We ran r2SCAN+rVV10 on LaYH2I4 (space group P-6m2) and found that its electron occupation of the 5p subshell per iodine atom is 5.2 and its band center ε_5p − E_VBM of occupied I states is -1.79 eV. We ran r2SCAN+U on potassium aluminum vanadium fluoride (KAlVF6) (space group Imma) and found that its electron occupation of the 2p subshell per fluorine atom is 5.7 and its band center ε_2p − E_VBM of occupied F states is -6.66 eV. When CeYCu2O2Te2 (space group P4mm) is calculated with r²SCAN, the electron occupation of the 5d subshell per cerium atom is 1.3, the band center ε_5d − E_VBM of occupied Ce states is -5.01 eV, the electron occupation of the 4f subshell per cerium atom is 1.2, the band center ε_4f − E_VBM of occupied Ce states is -0.47 eV, the electron occupation of the 4d subshell per yttrium atom is 1.3 and the band center ε_4d − E_VBM of occupied Y states is -5.05 eV. We ran r2SCAN+rVV10 on K2SrCdBiSb (space group Pmc2_1) and found that its electron occupation of the 3p subshell per potassium atom is 6.0, its band center ε_3p − E_VBM of occupied K states is -15.08 eV, its electron occupation of the 4d subshell per cadmium atom is 10, its band center ε_4d − E_VBM of occupied Cd states is -8.77 eV, its electron occupation of the 6s subshell per bismuth atom is 1.8 and its band center ε_6s − E_VBM of occupied Bi states is -10.16 eV. We ran r²SCAN on the Ba-Pd-Zn compound BaPdZn (space group P-6m2) and found that its electron occupation of the 5p subshell per barium atom is 6.0, its EF-referenced center of mass of the occupied Ba 5p partial DOS is -14.00 eV, its electron occupation of the 4d subshell per palladium atom is 9.7, its EF-referenced center of mass of the occupied Pd 4d partial DOS is -2.91 eV, its electron occupation of the 3d subshell per zinc atom is 10 and its EF-referenced center of mass of the occupied Zn 3d partial DOS is -7.49 eV. We ran r²SCAN on the Ta-V-Mn compound Ta2VMn (space group P4/mmm) and found that its electron occupation of the 5d subshell per tantalum atom is 4.1, its EF-referenced center of mass of the occupied Ta 5d partial DOS is -2.20 eV, its electron occupation of the 3d subshell per vanadium atom is 4.0, its EF-referenced center of mass of the occupied V 3d partial DOS is -1.48 eV, its electron occupation of the 3d subshell per manganese atom is 5.9 and its EF-referenced center of mass of the occupied Mn 3d partial DOS is -1.58 eV. We ran r²SCAN on radium cerium palladium oxide (Ra2CePdO6) (space group Fm-3m) and found that its electron occupation of the 2p subshell per oxygen atom is 4.9 and its band center ε_2p − E_VBM of occupied O states is -1.88 eV. When the Ta-W-Mo compound Ta2WMo3 (space group Cmmm) is calculated with r²SCAN, the electron occupation of the 5d subshell per tantalum atom is 3.9, the EF-referenced center of mass of the occupied Ta 5d partial DOS is -2.28 eV, the electron occupation of the 5d subshell per tungsten atom is 4.8, the EF-referenced center of mass of the occupied W 5d partial DOS is -2.62 eV, the electron occupation of the 4d subshell per molybdenum atom is 5.3 and the EF-referenced center of mass of the occupied Mo 4d partial DOS is -2.32 eV. When lanthanum palladium telluride (La4PdTe3) (space group P2/c) is calculated with r2SCAN+rVV10, the electron occupation of the 5s subshell per tellurium atom is 1.6, the EF-referenced center of mass of the occupied Te 5s partial DOS is -11.96 eV, the electron occupation of the 5p subshell per tellurium atom is 4.4 and the EF-referenced center of mass of the occupied Te 5p partial DOS is -3.71 eV. When Zn2AsCl (space group I-42d) is calculated with r²SCAN, the electron occupation of the 3p subshell per chlorine atom is 5.7 and the band center ε_3p − E_VBM of occupied Cl states is -4.04 eV. We ran r²SCAN on Y3MgRuIr2Zn2 (space group Amm2) and found that its electron occupation of the 3d subshell per zinc atom is 9.9 and its EF-referenced center of mass of the occupied Zn 3d partial DOS is -7.15 eV. We ran r2SCAN+rVV10 on barium scandium hafnium sulfide (Ba2ScHfS6) (space group Fm-3m) and found that its electron occupation of the 5p subshell per barium atom is 6.0, its EF-referenced center of mass of the occupied Ba 5p partial DOS is -12.49 eV, its electron occupation of the 3d subshell per scandium atom is 1.8, its electron occupation of the 5d subshell per hafnium atom is 2.8, its electron occupation of the 3p subshell per sulfur atom is 4.9 and its EF-referenced center of mass of the occupied S 3p partial DOS is -2.01 eV. When lead titanium oxide (Pb5Ti5O14) (space group P1) is calculated with r2SCAN+U, the electron occupation of the 2p subshell per oxygen atom is 4.9 and the band center ε_2p − E_VBM of occupied O states is -4.56 eV. When the Ho-Rh-In compound Ho4RhIn (space group F-43m) is calculated with r²SCAN, the electron occupation of the 5p subshell per indium atom is 2.4 and the EF-referenced center of mass of the occupied In 5p partial DOS is -2.24 eV. We ran r²SCAN on YbGa4 (space group I4/mmm) and found that its electron occupation of the 4p subshell per gallium atom is 2.1 and its EF-referenced center of mass of the occupied Ga 4p partial DOS is -4.01 eV. We ran r²SCAN on the Ca-Au-Zn-Sn compound Ca2Au4Zn3Sn (space group P-4m2) and found that its electron occupation of the 5p subshell per tin atom is 3.5 and its EF-referenced center of mass of the occupied Sn 5p partial DOS is -3.16 eV. We ran r²SCAN on silver aluminum oxide (AgAl11O17) (space group Ama2) and found that its electron occupation of the 4d subshell per silver atom is 10, its band center ε_4d − E_VBM of occupied Ag states is -1.05 eV, its electron occupation of the 3p subshell per aluminum atom is 0.7, its band center ε_3p − E_VBM of occupied Al states is -4.33 eV, its electron occupation of the 2p subshell per oxygen atom is 5.2 and its band center ε_2p − E_VBM of occupied O states is -3.23 eV. We ran r²SCAN on lithium gold selenide (Li3AuSe2) (space group Ibam) and found that its electron occupation of the 5d subshell per gold atom is 9.6, its band center ε_5d − E_VBM of occupied Au states is -3.10 eV, its electron occupation of the 4p subshell per selenium atom is 5.2 and its band center ε_4p − E_VBM of occupied Se states is -1.99 eV. We ran r²SCAN on the Sc-Zr-Au compound Sc5ZrAu4 (space group P4/mmm) and found that its electron occupation of the 3d subshell per scandium atom is 1.8, its EF-referenced center of mass of the occupied Sc 3d partial DOS is -2.07 eV, its electron occupation of the 4d subshell per zirconium atom is 3.3, its EF-referenced center of mass of the occupied Zr 4d partial DOS is -0.94 eV, its electron occupation of the 5d subshell per gold atom is 9.6 and its EF-referenced center of mass of the occupied Au 5d partial DOS is -5.21 eV. When La2MgAu4Sn (space group P-3m1) is calculated with r²SCAN, the electron occupation of the 5d subshell per lanthanum atom is 2.3, the EF-referenced center of mass of the occupied La 5d partial DOS is -2.63 eV, the electron occupation of the 4f subshell per lanthanum atom is 0.2, the EF-referenced center of mass of the occupied La 4f partial DOS is -2.38 eV, the electron occupation of the 5d subshell per gold atom is 9.6 and the EF-referenced center of mass of the occupied Au 5d partial DOS is -4.74 eV. When Sc4MgRhGa2 (space group R-3m) is calculated with r²SCAN, the electron occupation of the 3d subshell per scandium atom is 1.9, the EF-referenced center of mass of the occupied Sc 3d partial DOS is -1.90 eV, the electron occupation of the 4d subshell per rhodium atom is 8.4, the EF-referenced center of mass of the occupied Rh 4d partial DOS is -2.81 eV, the electron occupation of the 4s subshell per gallium atom is 1.3 and the EF-referenced center of mass of the occupied Ga 4s partial DOS is -6.71 eV. When strontium gadolinium oxide (Sr3Gd4O9) (space group R3) is calculated with r²SCAN, the electron occupation of the 5d subshell per gadolinium atom is 1.3, the band center ε_5d − E_VBM of occupied Gd states is -2.01 eV, the electron occupation of the 4f subshell per gadolinium atom is 7.1, the band center ε_4f − E_VBM of occupied Gd states is -1.98 eV, the electron occupation of the 2p subshell per oxygen atom is 5.0 and the band center ε_2p − E_VBM of occupied O states is -1.43 eV. When K4Mg3Cl10 (space group I4/mmm) is calculated with r2SCAN+rVV10, the electron occupation of the 3p subshell per potassium atom is 6.0, the band center ε_3p − E_VBM of occupied K states is -11.53 eV, the electron occupation of the 3p subshell per chlorine atom is 5.8 and the band center ε_3p − E_VBM of occupied Cl states is -1.41 eV. When C10H16N2S2 (space group C2/c) is calculated with r2SCAN+rVV10, the electron occupation of the 2p subshell per carbon atom is 2.8, the band center ε_2p − E_VBM of occupied C states is -5.42 eV, the electron occupation of the 1s subshell per hydrogen atom is 0.7, the band center ε_1s − E_VBM of occupied H states is -5.50 eV, the electron occupation of the 2p subshell per nitrogen atom is 3.0 and the band center ε_2p − E_VBM of occupied N states is -5.49 eV.